ZnPtMnTi (#119) / LDA / density of states within about 0.4 eV of the Fermi level: 1.074 states/eV per atom / largest spin moment on one atom: 1.313 μB